{"compound": "K₂Cd₂TeO₆", "space_group": "C2/m, #12", "method": "r²SCAN", "elastic tensor component C46 [GPa]": 2.0}
{"compound": "C₂₀H₂₄N₂", "space_group": "P1̄, #2", "method": "r2SCAN+rVV10", "shear modulus G [GPa]": 4.2, "Young's modulus E [GPa]": 11.2, "Poisson's ratio ν": 0.32, "density [g/cm3]": 1.21, "bulk modulus [GPa]": 9.7, "elastic anisotropy index Aᵁ": 6.3}
{"compound": "AgHP2O6", "space_group": "C2/c", "method": "r2SCAN+rVV10", "m* of holes at 7° from the normal to (100) [m₀]": 2.5, "mh* (∥ b) [m₀]": 4.5, "hole mass 7° off the c-axis [m₀]": 8.2}
{"compound": "NaLi₂RuF₆", "space_group": "R3, #146", "method": "r²SCAN", "ΔHf [eV/atom]": -2.61}